amorphous Ga-Zn oxide (Ga:Zn = 5:1), Ga atom (neighbours O at 1.89, 1.91, 1.94, 2.00 and 2.04 Å; nearest metal Zn at 2.99 Å; 4.45 Å from the defect) at an O vacancy (charge +1; the missing O was bonded to 2 Ga and 1 Zn; nearest metals Ga at 1.6 Å, Zn at 2.0 Å, Ga at 2.5 Å, Ga at 2.8 Å and Ga at 3.2 Å) by HSE06 on r2SCAN geometries (remark: not checked against measurements; a learned potential made the glass; this method's Ga and In couplings were 30 to 70% too small in two measured radicals; the isotropic part lacks core polarization; this form is never the stable one in HSE06) -> ⁶⁹Ga isotropic hyperfine coupling constant 103 MHz, ⁶⁹Ga hyperfine tensor principal component with the smallest absolute value 101 MHz, ⁶⁹Ga hyperfine tensor eigenvalue of second-largest magnitude 101 MHz, principal ⁶⁹Ga hyperfine coupling constant of largest magnitude 109 MHz
amorphous Ga-Zn mixed oxide with a molar Ga-to-Zn ratio of 1:1, Ga atom (neighbours O at 1.83, 1.84, 1.86 and 1.91 Å; nearest metal Zn at 3.05 Å; 2.6 Å from the defect) at interstitial H (charge 0; as H on metal; nearest metals Zn at 1.8 Å, Ga at 2.6 Å, Ga at 2.7 Å, Ga at 2.8 Å and Ga at 2.9 Å) by r²SCAN (remark: a learned potential made the glass; this method's Ga and In couplings were 30 to 70% too small in two measured radicals; the isotropic part lacks core polarization; this form is never the stable one in HSE06) -> ⁶⁹Ga isotropic hyperfine coupling constant -33.2 MHz, ⁶⁹Ga hyperfine tensor principal component with the smallest absolute value -32.0 MHz, ⁶⁹Ga hyperfine tensor eigenvalue of second-largest magnitude -33.3 MHz, principal ⁶⁹Ga hyperfine coupling constant of largest magnitude -34.3 MHz
a-Ga2O3, Ga atom (neighbours O at 1.82, 1.83, 1.87 and 1.88 Å; nearest metal Ga at 2.90 Å; 4.58 Å from the defect) at an O vacancy holding one H (charge 0; as H on metal; the missing O was bonded to 4 Ga; nearest metals Ga at 1.6 Å, Ga at 2.0 Å, Ga at 2.2 Å, Ga at 2.2 Å and Ga at 3.3 Å) by r²SCAN (remark: not checked against measurements; a learned potential made the glass; it may ionize in a larger cell; this method's Ga and In couplings were 30 to 70% too small in two measured radicals; the isotropic part lacks core polarization; this form is never the stable one in HSE06) -> ⁶⁹Ga isotropic hyperfine coupling constant 107 MHz, ⁶⁹Ga hyperfine tensor principal component with the smallest absolute value 103 MHz, ⁶⁹Ga hyperfine tensor eigenvalue of second-largest magnitude 103 MHz, principal ⁶⁹Ga hyperfine coupling constant of largest magnitude 115 MHz
a-InGaZnO4 at a low density of 5.24 g/cm³, Ga atom (neighbours O at 1.79, 1.82 and 1.82 Å; nearest metal Ga at 3.27 Å; 1.83 Å from the defect) at an O vacancy (charge +1; the missing O was bonded to 2 Ga and 1 Zn; nearest metals Ga at 1.7 Å, Ga at 1.8 Å, Zn at 3.3 Å, Ga at 3.9 Å and In at 3.9 Å) by r²SCAN (remark: not checked against measurements; a learned potential made the glass; this method's Ga and In couplings were 30 to 70% too small in two measured radicals; the isotropic part lacks core polarization; this form is never the stable one in HSE06) -> ⁶⁹Ga isotropic hyperfine coupling constant 314 MHz, ⁶⁹Ga hyperfine tensor principal component with the smallest absolute value 287 MHz, ⁶⁹Ga hyperfine tensor eigenvalue of second-largest magnitude 288 MHz, principal ⁶⁹Ga hyperfine coupling constant of largest magnitude 367 MHz